DFT results

According to rev-vdW-DF2, the dissociation of adsorbed Mo(N(CH3)2)3 into adsorbed Mo(N(CH3)2)2 and N(CH3)2 on Si-terminated Mo3Si(110) (remark: this method missed its lab check) has an Ea from the adsorbed reactant of 0.42 eV. According to RPBE//rev-vdW-DF2, the reaction SiBr3Cl* → SiBr2Cl* + Br* on Si-terminated tetragonal WSi2(112) (remark: the reactant is unbound in this method, so this means little) has an Ea from the adsorbed reactant of 0.57 eV. According to r2SCAN+rVV10//rev-vdW-DF2, CH2C(O)CC(C)O* → CH2C(C)O* + CCO* on Mo(110) (remark: the same calculation in rev-vdW-DF2 missed its lab check) has an Ea from the adsorbed reactant of 0.83 eV. According to RPBE//rev-vdW-DF2, *CH2CC → *CHCC + *H over Ru(0001) has an Ea from the adsorbed reactant of 0.80 eV.